{"compound": "Zr2Mo3Si4", "space_group": "P21/c", "system": "neutral Mo-on-Zr antisite, 36-atom cell", "method": "r2SCAN+SOC", "density of states N(E) averaged over approximately EF ± 0.4 eV [states/eV per atom]": 0.574}
{"compound": "Ti4Zn", "space_group": "I4/mmm", "system": "point defect Ti_Zn[0], 25-atom supercell", "method": "r2SCAN", "density of states N(E) averaged over approximately EF ± 0.4 eV [states/eV per atom]": 1.256}
{"compound": "Ba2ZnGa4Si3", "space_group": "P-4m2", "system": "point defect Vac_Si[0] (4-fold site), 30-atom supercell", "method": "WC", "density of states N(E) averaged over approximately EF ± 0.4 eV [states/eV per atom]": 0.293}
{"compound": "Fe5Co7Pt2", "space_group": "C2/m", "method": "PBEsol", "remark": "doubtful: it relaxed to a cell whose proportions differ from the given one's by over 8%", "density of states N(E) averaged over approximately EF ± 0.4 eV [states/eV per atom]": 0.864, "spin polarization P close to the Fermi level [%]": -46.43, "maximum local spin moment [μ_B]": 2.755}